inverse perovskite Sc₃InC
functional: PBEsol
remark: doubtful
DOS near E_F (about ±0.2 eV): 0.154 states/eV per atom

B3 beryllium sulfide, ε_[111] = +1.6%, uniaxial
functional: PBEsol
calculated minimum direct band gap: 5.251 eV